Simulation summary

r2SCAN+rVV10 gives P63/mmc Ta4AlC3(0001) on R-3c Al2O3(0001), fit 2 (remark: this method failed a lab check: work of separation) a separation work of 1.41 J m⁻².
r2SCAN+rVV10 gives Zr(0001) on Ti2N(110) (anti-rutile structure) an ideal work of separation (W_sep) of 3.62 J m⁻², a min(W_sep, 2γ_metal) of 3.62 J m⁻², a wetting angle of 31.1 degrees and an interface distance d_int of 1.77 Å.
r2SCAN+rVV10 predicts that α-W(110) deposited on monoclinic Ga2O3(100) (remark: this method failed a lab check: work of separation) has a separation work of 1.49 J m⁻².
r2SCAN+rVV10 predicts that cubic NaCl(100) deposited on ReO3-type ScF3(100) has a separation work of 0.420 J m⁻², a minimum distance across the interface d_min of 2.25 Å and an interfacial dipole energy of -1.98 eV.
r2SCAN+rVV10 gives Fm-3m SrO(100) on Pmc21 AlInN2(010) [wurtzite (10-10)] a separation work of 1.07 J m⁻², a minimum distance across the interface d_min of 2.24 Å and an interfacial dipole energy of -2.40 eV.
r2SCAN+rVV10 predicts that cubic SrCl2(110) deposited on tetragonal CuInS2(101) has a separation work of 0.591 J m⁻², a minimum distance across the interface d_min of 2.54 Å and an interfacial dipole energy of -1.65 eV.
r2SCAN+rVV10 predicts that hexagonal WC(10-10) deposited on cubic FeCo(110) has a separation work of 4.97 J m⁻², a minimum distance across the interface d_min of 1.88 Å and a Φ(WC) − Φ(FeCo) of 0.387 eV.
r2SCAN+rVV10 predicts that rhombohedral PdCoO2(01-12) deposited on monoclinic Ga2O3(100) (remark: this method failed a lab check: work of separation) has a separation work of 1.67 J m⁻².